Calculated properties

| Compound | System | Functional | Remark | Core-level Al 2p3/2 binding energy (from the vacuum level, calibrated to one measured line) [eV] |
|---|---|---|---|---|
| amorphous Al2O3 bearing 7.2 OH groups per square nanometer | surface Al atom (bonded to 5 O; 3.2 Å below the surface's top heavy atom; one of 3 alike) | PBEsol ΔSCF on r2SCAN+rVV10 geometries | one small patch, and a learned potential made the glass; the surface is metastable, as it has a lower form; its calibration, in a metal, may not carry over | 79.57 |